First-principles data

A neutral Al vacancy in AlSb (F-43m) (54-atom cell, Sb-rich) was studied in PBE+D4 (remark: doubtful: it includes the strain energy of another functional's geometry), where its E$_f$ equals 2.21 eV.
A neutral Ti vacancy in Hf3ZrTi2N6 (P-1) (24-atom cell, from the pure elements) was studied in PBEsol, where its E$_f$ equals 3.17 eV.
Within PET-OMat-S (machine-learned potential), a neutral Ni-on-Th antisite (18-fold site) in Th2Ni17 (P63/mmc) (38-atom cell, Th-rich) is found to have an E$_f$ of 5.27 eV.
Neutral F$_{\mathrm{i}}$ in CdHgSe$_2$ (cadmium mercury selenide) (P-4m2) (pure-element reservoirs, 32-atom supercell) was studied in r²SCAN (remark: doubtful: it includes the strain energy of another functional's geometry), where its E$_f$ equals -1.71 eV.
Within PBEsol, neutral H$_{\mathrm{i}}$ in TaW$_2$Mo$_2$C$_5$ (tantalum tungsten molybdenum carbide) (P3m1) (pure-element reservoirs, 40-atom supercell) is found to have an E$_f$ of -0.06 eV.
Neutral V$_{\mathrm{Ni}}$ (next to 1 Ge and 2 Si) in Ni$_2$Sr$_2$SiGe (Pmm2) (pure-element reservoirs, 24-atom supercell) was studied in PBEsol, where its E$_f$ equals 1.06 eV.
Neutral V$_{\mathrm{Si}}$ (next to 1 Si and 3 Sn) in SiSn (R3m) (32-atom simulation cell, Si-rich chemical potentials) was studied in PBE, where its E$_f$ equals 1.42 eV.
A neutral In-on-Al antisite (site 2 of 3) in InGa2Al3N6 (P3m1) (36-atom cell, from the pure elements) was studied in PET-OMat-S (machine-learned potential), where its E$_f$ equals 3.08 eV.
Within PBE, neutral V$_{\mathrm{Co}}$ in CoP$_3$ skutterudite (32-atom simulation cell, Co-rich chemical potentials) (remark: doubtful: it includes the strain energy of another functional's geometry) is found to have an E$_f$ of 4.81 eV.
Neutral V$_{\mathrm{Al}}$ (site 2 of 3) in ScAl$_5$N$_6$ (scandium aluminum nitride) (R3) (pure-element reservoirs, 24-atom supercell) was studied in rev-vdW-DF2 (remark: doubtful: it includes the strain energy of another functional's geometry), where its E$_f$ equals 9.34 eV.
Neutral Al$_{\mathrm{Nb}}$ (14-fold site) in intermetallic AlNb$_2$ (P6$_3$/mmc) (36-atom simulation cell, Nb-rich chemical potentials) was studied in PBEsol, where its E$_f$ equals 0.44 eV.
A neutral I vacancy (V_I) (next to 3 Cd) in PbCdI4 (lead cadmium iodide) (R-3m) (24-atom cell, from the pure elements) was studied in PET-OMat-S+D3(BJ) (machine-learned potential), where its E$_f$ equals 2.67 eV.
A neutral Sc vacancy in ScAlN2 (P4/mmm) (32-atom cell, from the pure elements) was studied in LDA (remark: doubtful: it includes the strain energy of another functional's geometry), where its E$_f$ equals 9.80 eV.
Within SevenNet-l3i5 (machine-learned potential), neutral V$_{\mathrm{As}}$ (site 2 of 2) in Al$_2$Ga$_2$SbAs$_3$ (Amm2) (pure-element reservoirs, 48-atom supercell) is found to have an E$_f$ of 2.97 eV.
Within LDA, neutral Ga$_{\mathrm{Al}}$ (site 2 of 2) in GaAl$_2$Sb$_3$ (gallium aluminum antimonide) (P3m1) (pure-element reservoirs, 24-atom supercell) (remark: doubtful: it includes the strain energy of another functional's geometry) is found to have an E$_f$ of 0.07 eV.
Neutral V$_{\mathrm{Te}}$ (site 3 of 3) in Mo$_4$S$_4$SeTe$_3$ (Pm) (pure-element reservoirs, 24-atom supercell) was studied in PBE+D3(BJ), where its E$_f$ equals 2.36 eV.
Within SevenNet-l3i5 (machine-learned potential), a neutral O vacancy (4-fold site) in Zr3TiO8 (I-42m) (24-atom cell, from the pure elements) is found to have an E$_f$ of 5.54 eV.
Within SevenNet-0 (machine-learned potential), neutral Al$_{\mathrm{Sb}}$ (next to 1 Al and 3 Ga) in AlGa$_2$PSb$_2$ (P3m1) (pure-element reservoirs, 24-atom supercell) is found to have an E$_f$ of 0.89 eV.
Within r²SCAN, neutral V$_{\mathrm{C}}$ (6-fold site) in rhombohedral Al$_4$C$_3$ (in-plane strain: +1.5% biaxial, plane: (0001), cell size: 49 atoms, μ_Al at the Al-rich limit) (remark: doubtful: it includes the strain energy of another functional's geometry) is found to have an E$_f$ of 2.49 eV.
Within PBE+D3(BJ), neutral V$_{\mathrm{Mo}}$ in 2H-MoSe$_2$ (P6$_3$/mmc) (24-atom simulation cell, Mo-rich chemical potentials) is found to have an E$_f$ of 5.26 eV.
Neutral S$_{\mathrm{i}}$ in HfZr$_2$S$_6$ (hafnium zirconium sulfide) (P-3m1) (pure-element reservoirs, 36-atom supercell) was studied in PBEsol (remark: doubtful), where its E$_f$ equals 0.54 eV.
Within r²SCAN, neutral V$_{\mathrm{Ti}}$ (site 2 of 3) in HfTi$_5$N$_6$ (hafnium titanium nitride) (C2/m) (pure-element reservoirs, 24-atom supercell) (remark: doubtful: it includes the strain energy of another functional's geometry) is found to have an E$_f$ of 3.39 eV.
A neutral vanadium antisite on the Ta site in Ta$_2$VC$_3$ (tantalum vanadium carbide) (P-3m1) (pure-element reservoirs, 24-atom supercell) was studied in PBEsol, where its E$_f$ equals 0.36 eV.
Within r²SCAN, neutral V$_{\mathrm{Mo}}$ in intermetallic MoPt$_2$ (Immm) (27-atom simulation cell, Pt-rich chemical potentials) is found to have an E$_f$ of 1.38 eV.